First-principles data

interstitial O at the coincidence interface of Si-terminated CoSi2(111) with Si-terminated 3C-SiC(111), one solute atom per 1.10 nm², matched at 9:13 surface cells, rotated by 13.9°, SiC strained by 1.5% and 1.5% by RPBE (remark: the same calculation in r2SCAN missed its lab check; an idealized interface, with no sites tried inside the SiC; includes a transfer of charge that parted faces wouldn't have) => Rice-Wang change in the work of separation per solute atom (negative if embrittling) (solute on the SiC fracture surface) -1.21 eV
Ge segregated at the Σ7 (21-30)[0001] symmetric tilt grain boundary in hcp Ru, one solute atom per 0.61 nm² by r2SCAN (remark: only its sign was checked against measurements; the host has moments that may be an artifact) => Rice-Wang change in the work of separation per solute atom (negative if embrittling) (solute at its most stable site on either fracture surface) -1.18 eV, change in the work of separation per area (solute at its most stable site on either fracture surface) -0.31 J/m²
bcc Mo Σ3 (111)[1-10] symmetric tilt grain boundary containing Cu solute, one solute atom per 0.69 nm² by RPBE (remark: only its sign in r2SCAN was checked against measurements) => Rice-Wang change in the work of separation per solute atom (negative if embrittling) (solute at its most stable site on either fracture surface) -0.47 eV
Cl at the fcc Cu Σ7(111) twist grain boundary, one solute atom per 1.16 nm² by PBEsol (remark: only its sign in r2SCAN was checked against measurements) => Rice-Wang change in the work of separation per solute atom (negative if embrittling) (solute left where the cleavage finds it) -2.25 eV
interstitial B at the coincidence interface of Al3Sc(111) with Ti-terminated TiN(111), one solute atom per 0.87 nm², matched at 1:4 surface cells, rotated by 0°, TiN strained by -3.4% and -3.4% by RPBE (remark: the same calculation in r2SCAN missed its lab check; an idealized interface, with no sites tried inside the TiN; the conductor would break within itself first) => Rice-Wang change in the work of separation per solute atom (negative if embrittling) (solute on the Al3Sc fracture surface) -0.35 eV
Al at the Mo(110)/β-Si3N4(0001) coincidence interface, one solute atom per 1.05 nm², matched at 15:2 surface cells, rotated by 19.5°, Si3N4 strained by 3.6% and 1.5% by RPBE (remark: the same calculation in r2SCAN missed its lab check; an idealized interface, with no sites tried inside the Si3N4; the fracture surfaces are metastable) => Rice-Wang change in the work of separation per solute atom (negative if embrittling) (solute on the Mo fracture surface) -0.42 eV
tungsten atom replacing rhodium at the Σ3 [1-10](111) symmetric tilt grain boundary in RhAl of CsCl type, one solute atom per 0.61 nm² by RPBE (remark: not checked against measurements; the fracture surfaces are metastable) => Rice-Wang change in the work of separation per solute atom (negative if embrittling) (solute left where the cleavage finds it) 0.88 eV
(113) twin boundary of C54 TiSi2 with an interstitial B atom, one solute atom per 0.72 nm², with a the shortest axis and c the longest by RPBE (remark: not checked against measurements; the fracture surfaces are metastable) => Rice-Wang change in the work of separation per solute atom (negative if embrittling) (solute at its most stable site on either fracture surface) -0.52 eV